Simulation summary

crystal & symmetry & case & method & enthalpy of formation [eV/atom] \\
\hline
In2GaAl2BAs6 & P1 & P1 order with 55% unlike pairs & PBEsol & -0.2 \\